First-principles data

| formula | symmetry | method | energy of formation [eV per atom] |
|---|---|---|---|
| trigonal SnHfMoSe6 | P3m1 | rev-vdW-DF2 | -0.64 |